wurtzite-structure AlN with 16.7% of its cation sites occupied by B, (0001) film, ε_xx = ε_yy = +2%, single SQS cell (Al40B8N48), single ferroelectric domain by PBEsol (remark: the same calculation in r2SCAN+rVV10 missed its lab check) -> piezoelectric strain coefficient d33,f of a clamped thin film, normal to the film plane 6.00 pm/V
polar orthorhombic (Pca21) Hf0.5Zr0.5O2, (011) film at +1% biaxial strain, one quasi-random Hf16Zr16O64 cell, single domain, axis 1 the long one and 3 along the polarization as counted from fluorite by PBEsol (remark: not checked against measurements) -> piezoelectric strain coefficient d33,f of a clamped thin film, normal to the film plane -2.30 pm/V